With DFT (r2SCAN), we obtain for SnPd₈Ge₂ (Immm, no. 71) a calculated band gap of 0.00 eV.